First-principles data

Compound; Case; Functional; Remark; log10 of the uptake rate ratio, surface-oxidized Mo versus SiO2, 150 °C; log10 of the uptake rate ratio, surface-oxidized Mo versus SiO2, 250 °C; log10 of the uptake rate ratio, surface-oxidized Mo versus SiO2, 350 °C
a-MoO3 vs. a-SiO2 substrate pair (the former modeling Mo native oxide with 4.1 OH/nm², the latter with 4.1 OH/nm²); initial uptake of HfI4 with no inhibitor, precursor at 10 Pa; transition-state theory on rev-vdW-DF2//r2SCAN+rVV10 (no better than guessing on published processes); "this method missed its lab check on sticking probabilities; first steps on ideal surfaces, not a film's selectivity; one patch of a glass that a learned potential made; the reference surface relaxed to a lower form; the slab has a lower form; this approach missed its lab check on selectivity"; 0.0; 0.0; 0.1